First-principles data

Q: What does HSEsol give for monoclinic SrY2Se4 (space group No. 10)?
A: The V/N is 29 Å³ per atom.

Task: estimate the DFT-r2SCAN result for Ba2MgOsO6 (space group Fm-3m).
Answer: D_calc 7.39 g/cc, cohesion energy 5.54 eV/atom and DOS at EF 0.48 per eV per atom

When Cd(OH)2 (hexagonal, P-3m1) is measured, the formation enthalpy is -560.7 kJ/mol (298 K).
Q: What does r²SCAN+D4 give for trigonal Cd(OH)2 (space group No. 157)?
A: The formation energy per atom is -1.1 eV/atom.

Q: What does DFT-r2SCAN give for CaCu2 (space group P6/mmm)?
A: The D_calc is 4.79 g/cc, the energy above the convex hull of competing phases is 41 meV/atom, the cohesion energy is 3.36 eV/atom and the DOS at EF is 0.39 per eV per atom.

Q: What does DFT-r2SCAN give for MnP-type MoAs (space group Pnma)?
A: The formation energy per atom is -0.3 eV/atom.

Q: What does DFT-PBE give for cubic Ba2ZnWO6 (space group No. 225)?
A: The computed smallest direct band-gap energy Eg,dir is 3.12 eV.

Task: estimate the DFT-HSE06 result for cubic Ba2TbSbO6 (space group No. 225) (remark: 4f levels left out).
Answer: computed smallest direct band-gap energy Eg,dir 5.90 eV

Task: estimate the DFT-HSE06 result for monoclinic Mg3(SO4)2(OH)2 (space group No. 12).
Answer: computed E_gap 7.8 eV

Q: What does DFT-HSE06 give for orthorhombic CsMgScF6 (space group No. 74)?
A: The computed smallest direct band-gap energy Eg,dir is 8.71 eV.

Task: estimate the DFT-r2SCAN result for rhombohedral NaBrF6 (space group No. 148).
Answer: formation energy per atom -1.5 eV/atom

Q: What does DFT-r2SCAN give for triclinic Na3Fe4O8 (space group No. 1) (element: Fe)?
A: The Vzz(Fe) is -4.52 10²¹ V/m² and the ηQ(Fe) is 0.72.

Task: estimate the r²SCAN+rVV10 result for monoclinic Ga(SO4)F (space group No. 12).
Answer: V/N 12 Å³ per atom